First-principles data

Task: estimate the r2SCAN result for an In atom (bonded to 5 O; 3.20 Å from the defect) at an O vacancy holding two H (charge +2; as one H on metal and a hydroxyl; the missing O was bonded to 1 In, 1 Ga and 1 Zn; nearest metals Zn at 1.9 Å, Ga at 2.0 Å, In at 2.5 Å, Ga at 2.7 Å and Ga at 3.1 Å) in amorphous InGaZnO4 (remark: not checked against measurements; a learned potential made the glass; without the cell's charged background, about 0.2 eV higher per unit of positive charge; with the core hole its sign may differ).
Answer: initial-state In 1s binding-energy shift (relative to its element's mean in the defect-free film) 0.65 eV and initial-state In 1s binding-energy shift (relative to the same atom without the defect) -0.08 eV

Q: What does rev-vdW-DF2//r²SCAN+rVV10 give for the etch step (*O)SiF3 + CF4(g) → *OCF3 + SiF4(g) (CF4 breaking the last Si-O back bond; once the site has reacted with 2 HF) on hydroxylated α-cristobalite SiO₂(101) (4.9 OH/nm², single silanols) (1.63 nm² cell) (remark: not checked against measurements)?
A: The adsorption energy before reaction (negative if bound) is -0.15 eV, the reaction energy (from the separated reactants to the separated products) is -0.10 eV, the reaction energy (from the separated reactants to the adsorbed products, before desorption) is -0.13 eV and the desorption energy of the gaseous product is 0.03 eV.